Computed values

With PBEsol+SOC, we obtain for Co2Pt8ZnCd in I4/mmm (at 15 GPa) a mean density of states in a window of roughly ±0.4 eV centred on EF of 0.820 states/eV per atom, a largest local spin magnetic moment μ_spin of 1.859 μB and a largest single-atom μ_orb (magnitude) of 0.054 μB.

Calculations on ordered ScSi0.5Ge0.5 in Pm with LDA yield a mean density of states in a window of roughly ±0.4 eV centred on EF of 0.537 states/eV per atom.

Calculations on CoNi2Ga in P4/mmm with WC yield a mean density of states in a window of roughly ±0.4 eV centred on EF of 1.196 states/eV per atom, a spin polarisation of the electronic states near the Fermi level of -64.61 % and a largest local spin magnetic moment μ_spin of 1.299 μB.

Calculations on TiCrIr6 in P4/mmm with r2SCAN yield a mean density of states in a window of roughly ±0.4 eV centred on EF of 0.731 states/eV per atom, a spin polarisation of the electronic states near the Fermi level of 27.61 % and a largest local spin magnetic moment μ_spin of 2.192 μB.

Calculations on L12 Ni3Ge in Pm-3m with HSE06 yield a mean density of states in a window of roughly ±0.4 eV centred on EF of 0.435 states/eV per atom.

With BEEF-vdW, we obtain for ordered PtSe1.2Te0.8 in P3m1 (under 1 GPa) a mean density of states in a window of roughly ±0.4 eV centred on EF of 0.362 states/eV per atom.

With HSE03, we obtain for ZrTa2Rh9 in P-3m1 (under uniaxial strain of +2% in the [11-20] direction) a mean density of states in a window of roughly ±0.4 eV centred on EF of 0.466 states/eV per atom, a strain energy of 6.997 meV per atom and a tension-positive uniaxial stress of 7.602 GPa.

Calculations on CaPdRuSiGe in C222_1 with rMS-RPBEl yield a mean density of states in a window of roughly ±0.4 eV centred on EF of 0.382 states/eV per atom and an energy of mixing ΔE_mix (reference states: CaPdRuGe2 and CaPdRuSi2, both in space group I-4m2) of -0.756 meV per atom.

Calculations on IrCo2Al2Ga in I4/mmm with r2SCAN yield a mean density of states in a window of roughly ±0.4 eV centred on EF of 0.306 states/eV per atom, a spin polarisation of the electronic states near the Fermi level of 35.18 %, a frequency of the highest optical mode at Γ in the computed cell of 398.5 cm-1, a largest local spin magnetic moment μ_spin of 0.543 μB and an energy of mixing ΔE_mix (reference states: IrCo2Al3 and IrCo2Ga3, both in space group P4/mmm) of 13.39 meV per atom.

With r2SCAN, we obtain for ZrTiCoPd in P4mm a mean density of states in a window of roughly ±0.4 eV centred on EF of 0.832 states/eV per atom.

Calculations on Sc2ZrTiCu8 in I4/mmm (at the lattice parameters of Sc2ZrTiAg8) with r2SCAN yield a mean density of states in a window of roughly ±0.4 eV centred on EF of 0.430 states/eV per atom, a spin polarisation of the electronic states near the Fermi level of 9.90 % and a largest local spin magnetic moment μ_spin of 0.986 μB.

With r²SCAN+rVV10, we obtain for WTaAl10 in P312 a mean density of states in a window of roughly ±0.4 eV centred on EF of 0.349 states/eV per atom.

With HSE06, we obtain for La3AsP in C2/m a mean density of states in a window of roughly ±0.4 eV centred on EF of 0.561 states/eV per atom and an energy of mixing ΔE_mix (reference states: La3P2 and La3As2, both in space group P-3m1) of 2.957 meV per atom.

With rVV10, we obtain for Zr2Pt2Se7Te in P3m1 (under uniaxial strain of +1% in the [1-100] direction) a mean density of states in a window of roughly ±0.4 eV centred on EF of 0.306 states/eV per atom, a strain energy of 0.750 meV per atom and a tension-positive uniaxial stress of 0.968 GPa.

With r2SCAN, we obtain for AgCuSb in F-43m a mean density of states in a window of roughly ±0.4 eV centred on EF of 0.365 states/eV per atom.

Calculations on PdAlO2 in R-3m with HSE06 yield a mean density of states in a window of roughly ±0.4 eV centred on EF of 0.075 states/eV per atom.